Computed values

A primary Si recoil in Si3N4 (β-Si3N4 type, single 56.3 eV recoil event from a site 4-fold coordinated by N, 182-atom simulation cell at 0 K, initial velocity along [-0.23 -0.31 0.54 1], 41° from head-on with a bonded atom, N lying 3.8 Å along the initial line of flight and 0.8 Å off it) was studied in RPBE on r2SCAN geometries (remark: not checked against measurements; run without spin, though a magnetic state lies lower), where its total formation energy of the relaxed residual defects equals 13.87 eV.
A primary C recoil in SiC [F-43m] (22.6 eV transferred to an atom coordinated to 4 Si, single event, 184 atoms per cell, 0 K, initial momentum along [1 0.08 0.09], 55° off the direction to a bonded atom, C lying 4.3 Å downrange at a lateral offset of 0.5 Å) was studied in HSE06 on r2SCAN geometries (remark: not checked against measurements), where its total formation energy of the relaxed residual defects equals 11.74 eV.
Within RPBE on r2SCAN geometries, a primary O recoil in Al2O3 (corundum-type, single 22.6 eV recoil event in a cell of 190 atoms at 0 K, primary knock-on atom bonded to 4 Al, launched ~3° off [-1010] and 48° off the vector to a bonded neighbour, aimed to miss the O atom 2.5 Å ahead by 0.1 Å) (remark: not checked against measurements) is found to have a total formation energy of the relaxed residual defects of 11.00 eV.
A primary N recoil in AlN [P63mc] (wurtzite, coordinated by 4 Al, 192-atom supercell at 0 K, recoil direction about 3° from [10-10] and 59° from the direction to a bonded neighbor, impact parameter 0.5 Å with the Al atom 3.6 Å ahead, single trajectory at a recoil energy of 15.7 eV) was studied in RPBE on r2SCAN geometries (remark: not checked against measurements), where its total formation energy of the relaxed residual defects equals 9.01 eV.
Within DFT (r2SCAN), a primary Ge recoil in SiGe [F-43m] (individual trajectory, 144-atom cell, T = 0 K, struck atom bound to 4 Si atoms and given 13.1 eV of kinetic energy, directed about 3° from [111] and 68° from the direction of a bonding partner, Si atom 4.1 Å forward along the recoil axis at a lateral offset of 2.1 Å) (remark: not checked against measurements) is found to have a total formation energy of the relaxed residual defects of 7.09 eV.